First-principles data

r²SCAN predicts that Pt₆Ni₅ (R3̄m, rhombohedral) (remark: the magnetic order is undecided) has a maximum local moment m_max of 1.07 Bohr magnetons, a magnetisation μ0M of 0.00 T, a magnitude of the spin polarisation P at the Fermi energy of 0.00 % and an energy of the lowest non-ferromagnetic order relative to the ferromagnetic state of -1 meV per magnetic atom.

r²SCAN gives Rh₅Ag₁₈GdF₃₆ (P1̄, triclinic) (remark: the magnetic order is undecided) a maximum local moment m_max of 6.83 Bohr magnetons, a magnetisation μ0M of 0.10 T and an energy of the lowest non-ferromagnetic order relative to the ferromagnetic state of 0.0 meV per magnetic atom.

r²SCAN gives ScTi2O5 (Cmcm) a maximum local moment m_max of 0.31 Bohr magnetons, a magnetisation μ0M of 0.00 T and an energy of the lowest non-ferromagnetic order relative to the ferromagnetic state of -4 meV per magnetic atom.

r²SCAN gives HgScB (R3̄m, rhombohedral) (remark: the magnetic order is undecided) a maximum local moment m_max of 0.05 Bohr magnetons, a magnetisation μ0M of 0.03 T, a magnitude of the spin polarisation P at the Fermi energy of 1 % and an energy of the lowest non-ferromagnetic order relative to the ferromagnetic state of 0.0 meV per magnetic atom.

r2SCAN+U+rVV10 gives V₆RuCu₅CaO₂₃ (P2₁, monoclinic) a maximum local moment m_max of 1.91 Bohr magnetons, a magnetisation μ0M of 0.00 T and an energy of the lowest non-ferromagnetic order relative to the ferromagnetic state of -3 meV per magnetic atom.

r²SCAN gives WTi₂₀Sc₆C₂₆ (Fm3̄m, cubic) (remark: the magnetic order is undecided) a maximum local moment m_max of 0.03 Bohr magnetons, a magnetisation μ0M of 0.02 T and a magnitude of the spin polarisation P at the Fermi energy of 1 %.

r²SCAN predicts that Al₁₁Co₁₂P (C2/m, monoclinic) has a maximum local moment m_max of 0.73 Bohr magnetons, a magnetisation μ0M of 0.00 T, a magnitude of the spin polarisation P at the Fermi energy of 0.00 % and an energy of the lowest non-ferromagnetic order relative to the ferromagnetic state of -22 meV per magnetic atom.

HSE06 predicts that Nb₈BeCa₇F₄₈ (P1, triclinic) (remark: the magnetic order is undecided) has a maximum local moment m_max of 0.49 Bohr magnetons, a magnetisation μ0M of 0.04 T and an energy of the lowest non-ferromagnetic order relative to the ferromagnetic state of -2 meV per magnetic atom.

r²SCAN predicts that Cd₂Ru₄Ta₃ (I4/mmm, tetragonal) (remark: the magnetic order is undecided) has a maximum local moment m_max of 0.25 Bohr magnetons, a magnetisation μ0M of 0.03 T, a magnitude of the spin polarisation P at the Fermi energy of 41 % and an energy of the lowest non-ferromagnetic order relative to the ferromagnetic state of 0.3 meV per magnetic atom.

r²SCAN predicts that CoSc₄Sb₄ (P4̄3m, cubic) has a maximum local moment m_max of 1.17 Bohr magnetons, a magnetisation μ0M of 0.00 T, a magnitude of the spin polarisation P at the Fermi energy of 0.00 % and an energy of the lowest non-ferromagnetic order relative to the ferromagnetic state of -4 meV per magnetic atom.

r2SCAN+U gives Ga₃Ni₈LiO₁₆ (C2, monoclinic) a maximum local moment m_max of 1.63 Bohr magnetons, a magnetisation μ0M of 0.43 T, a magnitude of the spin polarisation P at the Fermi energy of 100 % and an energy of the lowest non-ferromagnetic order relative to the ferromagnetic state of 7 meV per magnetic atom.

r2SCAN+U predicts that Cu3TiO4 (P2/m) has a maximum local moment m_max of 0.69 Bohr magnetons, a magnetisation μ0M of 0.00 T and an energy of the lowest non-ferromagnetic order relative to the ferromagnetic state of -2 meV per magnetic atom.

r2SCAN+rVV10 predicts that ZrZn₂₆Se₂₇ (F4̄3m, cubic) (remark: the magnetic order is undecided) has a maximum local moment m_max of 0.90 Bohr magnetons and a magnetisation μ0M of 0.02 T.

r²SCAN gives AlRu₂Ge₂ (I4/mmm, tetragonal) a maximum local moment m_max of 0.50 Bohr magnetons, a magnetisation μ0M of 0.17 T, a magnitude of the spin polarisation P at the Fermi energy of 91 % and an energy of the lowest non-ferromagnetic order relative to the ferromagnetic state of 10 meV per magnetic atom.

r2SCAN+U predicts that FeCrO(PO4) (Pnma) has a maximum local moment m_max of 3.41 Bohr magnetons, a magnetisation μ0M of 0.13 T and an energy of the lowest non-ferromagnetic order relative to the ferromagnetic state of -24 meV per magnetic atom.

r2SCAN+U predicts that NiBiLaGeO₆ (R3, rhombohedral) has a maximum local moment m_max of 1.70 Bohr magnetons, a magnetisation μ0M of 0.00 T and an energy of the lowest non-ferromagnetic order relative to the ferromagnetic state of -7 meV per magnetic atom.

r²SCAN predicts that Ir₃Co₁₆ (P3̄m1, trigonal) (remark: the magnetic order is undecided) has a maximum local moment m_max of 2.01 Bohr magnetons, a magnetisation μ0M of 1.61 T, a magnitude of the spin polarisation P at the Fermi energy of 46 % and an energy of the lowest non-ferromagnetic order relative to the ferromagnetic state of 0.0 meV per magnetic atom.

r²SCAN gives CrGaO₄ (C2/m, monoclinic) a maximum local moment m_max of 0.78 Bohr magnetons, a magnetisation μ0M of 0.00 T and an energy of the lowest non-ferromagnetic order relative to the ferromagnetic state of -1 meV per magnetic atom.

r2SCAN+U+rVV10 gives Cu2Ti5O12 (P2/c) a maximum local moment m_max of 0.73 Bohr magnetons, a magnetisation μ0M of 0.00 T and an energy of the lowest non-ferromagnetic order relative to the ferromagnetic state of -1 meV per magnetic atom.

r²SCAN predicts that Al₃Zn₃O₈ (R3̄m, rhombohedral) has a maximum local moment m_max of 0.16 Bohr magnetons, a magnetisation μ0M of 0.09 T and a magnitude of the spin polarisation P at the Fermi energy of 100 %.

r²SCAN gives Th₂CmO₆ (Immm, orthorhombic) a maximum local moment m_max of 5.88 Bohr magnetons, a magnetisation μ0M of 0.00 T and an energy of the lowest non-ferromagnetic order relative to the ferromagnetic state of -14 meV per magnetic atom.

r2SCAN0 gives Hf₃CuBa₁₆O₂₄ (P1̄, triclinic) (remark: the magnetic order is undecided) a maximum local moment m_max of 0.34 Bohr magnetons and a magnetisation μ0M of 0.01 T.

r²SCAN predicts that Nb₁₀ZrCrTe₁₆ (Pm, monoclinic) (remark: the magnetic order is undecided) has a maximum local moment m_max of 3.17 Bohr magnetons, a magnetisation μ0M of 0.00 T, a magnitude of the spin polarisation P at the Fermi energy of 0.00 % and an energy of the lowest non-ferromagnetic order relative to the ferromagnetic state of -2 meV per magnetic atom.

r2SCAN+U predicts that γ-MoCuO₄ (remark: the magnetic order is undecided) has a maximum local moment m_max of 0.73 Bohr magnetons, a magnetisation μ0M of 0.00 T and an energy of the lowest non-ferromagnetic order relative to the ferromagnetic state of -18 meV per magnetic atom.

HSE06 predicts that TaTi₄CrO₁₂ (Cmmm, orthorhombic) has a maximum local moment m_max of 2.45 Bohr magnetons, a magnetisation μ0M of 0.00 T and an energy of the lowest non-ferromagnetic order relative to the ferromagnetic state of -2 meV per magnetic atom.

r²SCAN predicts that MnBa₄O₆ (I4/mmm, tetragonal) has a maximum local moment m_max of 2.47 Bohr magnetons, a magnetisation μ0M of 0.00 T and an energy of the lowest non-ferromagnetic order relative to the ferromagnetic state of -48 meV per magnetic atom.

r²SCAN gives TaZr₆GdO₁₆ (I4̄m2, tetragonal) (remark: the magnetic order is undecided) a maximum local moment m_max of 6.86 Bohr magnetons, a magnetisation μ0M of 0.30 T and an energy of the lowest non-ferromagnetic order relative to the ferromagnetic state of -1 meV per magnetic atom.

r²SCAN predicts that GaNi₂ReTi₂ (Cmcm, orthorhombic) (remark: the magnetic order is undecided) has a maximum local moment m_max of 0.35 Bohr magnetons, a magnetisation μ0M of 0.00 T, a magnitude of the spin polarisation P at the Fermi energy of 0.00 % and an energy of the lowest non-ferromagnetic order relative to the ferromagnetic state of -1 meV per magnetic atom.

r²SCAN predicts that FeTaGe (Pnma, orthorhombic) has a maximum local moment m_max of 2.51 Bohr magnetons, a magnetisation μ0M of 0.00 T, a magnitude of the spin polarisation P at the Fermi energy of 0.00 % and an energy of the lowest non-ferromagnetic order relative to the ferromagnetic state of -43 meV per magnetic atom.

r²SCAN predicts that Sc₁₅Fe₈KS₃₂ (R3̄m, rhombohedral) (remark: the magnetic order is undecided) has a maximum local moment m_max of 3.44 Bohr magnetons, a magnetisation μ0M of 0.00 T and an energy of the lowest non-ferromagnetic order relative to the ferromagnetic state of -22 meV per magnetic atom.

r²SCAN gives CdCo₃N (Pm3̄m, cubic) a maximum local moment m_max of 1.25 Bohr magnetons, a magnetisation μ0M of 0.78 T, a magnitude of the spin polarisation P at the Fermi energy of 49 % and an energy of the lowest non-ferromagnetic order relative to the ferromagnetic state of 46 meV per magnetic atom.

r2SCAN+U predicts that MnTa(PO4)3 (R-3) has a maximum local moment m_max of 2.58 Bohr magnetons, a magnetisation μ0M of 0.00 T and an energy of the lowest non-ferromagnetic order relative to the ferromagnetic state of -4 meV per magnetic atom.